DFT results

short-circuited W(110)/Hf0.5Zr0.5O2(001)/W(110) capacitor with a polar Pca2_1 film, 8 cation planes thick, ordered alloy, bcc W strained to fit the film, single domain, polarization counted from cubic fluorite, with Si in place of all the outermost cations at its top interface, polarized away from the top interface, at the interface that the polarization points toward / r²SCAN+rVV10 (remark: not checked against measurements; an interface reacted) / areal density of contacts from the film's O to the electrode's W 8.8 per nm² / shortest length of contacts from the film's O to the electrode's W 2.02 Å / mean length of contacts from the film's O to the electrode's W 2.09 Å / areal density of contacts from the film's Zr to the electrode's W 15.1 per nm² / shortest length of contacts from the film's Zr to the electrode's W 2.82 Å / mean length of contacts from the film's Zr to the electrode's W 3.26 Å